DFT results

F3 Mg3 N1 [Pm-3m], +2.4% (111) biaxial strain by GW (G₀W₀@PBE) → computed band gap 5.96 eV
Cu2 In1 Ni1 [F-43m] by GGA-PBEsol → lowest optical phonon at the zone centre (negative if imaginary) 151.7 cm⁻¹